Within AM05, the scandium gold oxide ScAuO2 [P63/mmc] (at the lattice parameters of ScAgO2) is found to have a directional harmonic mean hole mass ⟨1/mh*⟩⁻¹ of 0.684 m_e.
GaAl2N3 [I4/mmm] (+1% uniaxial strain along [100]) was studied in revTPSS, where its average volume per atom equals 8.8 Å³ per atom.